MACE-MPA-0 (machine-learned potential) run on CoCu3Al3 (R3m) finished: lowest optical phonon at the zone centre (negative if imaginary) = 57.68 cm⁻¹
rev-vdW-DF2 run on WMoTe4 (P-6m2) finished: lowest optical phonon at the zone centre (negative if imaginary) = 19.72 cm⁻¹